When FeNiB2 (space group I-4m2) (+3.6% biaxial strain in the (100) plane, other dimensions held) is calculated with vdW-DF-C09, the net moment is 0.32 μB/atom. We ran revPBE on K4 P2 Zn1 (space group R$\bar{3}$m) (+1% biaxial strain in the (0001) plane, other dimensions held) and found that its energy relative to the unstrained cell is 1.134 meV/atom and its mean in-plane stress, positive in tension is 0.489 GPa. When fcc titanium is calculated with DFT-LDA, the density of states within about 0.2 eV of the Fermi level is 1.749 states/eV per atom and the mean Fermi velocity is 3.416 10⁵ m/s. When ZrMoS4 (space group P-6m2) is calculated with PBE+D3(BJ), the lattice constant a is 3.336 Å, the lattice constant c is 12.02 Å, the density is 4.520 g/cm³ and the mean distance to the nearest neighbour is 2.484 Å. When Cd1 Ge1 Na2 O4 (space group Pmm2) is calculated with MACE-MPA-0 (machine-learned potential), the volume is 12.0 Å³/atom. When C1 Mo1 N1 Nb1 (space group P3m1) is calculated with MACE-MPA-0 (machine-learned potential), the shear modulus (Hill average) is 111.3 GPa, the Young's modulus (Hill average) is 299.4 GPa, the elastic constant C11 is 472.6 GPa, the elastic constant C12 is 237.1 GPa, the elastic constant C13 is 218.8 GPa and the elastic constant C33 is 621.7 GPa. When ordered HfW$_{0.5}$Mo$_{1.5}$N$_3$ (space group P3m1) (-1.5% biaxial strain in the (0001) plane) is calculated with r2SCAN meta-GGA, the strain normal to the (0001) plane is 0.856 %. When TiWSn6 (space group C2/m) is calculated with DFT (PBE), the mean distance from the Sn site to its 12 nearest neighbours is 3.225 Å. When WMoSe2S2 (space group P3m1) is calculated with PBE+D3(BJ), the volume is 18.5 Å³/atom. When Ag1 Pt1 Ru2 (space group P3m1) is calculated with DFT (PBEsol), the volume is 14.5 Å³/atom. We ran HSE06@PBE on perovskite potassium zinc fluoride (space group Pm$\bar{3}$m) (-2% uniaxial strain along [001]) and found that its calculated smallest direct gap is 7.895 eV. When ilmenite-type MgSnO3 (space group R-3) is calculated with rigid-ion Morse (force field), the shear modulus (Hill average) is 68.89 GPa, the Young's modulus (Hill average) is 179.2 GPa, the elastic constant C11 is 286.4 GPa, the elastic constant C12 is 115.7 GPa, the elastic constant C13 is 84.26 GPa and the elastic constant C33 is 225.7 GPa.